Simulation summary

B1 Ni4 Y1 (#191), (0001) face
functional: r2SCAN
remark: on the Ni side of (0001), next to Ni
barrier to splitting adsorbed H2 in r2SCAN: 0.03 eV
energy of H2's fragments side by side in r2SCAN: -1.23 eV
transition-state energy for splitting H2 in r2SCAN: -0.27 eV

Mn1 Ni1 Si1 (#62), (013) face
functional: r2SCAN
surface energy: 2.0 J/m2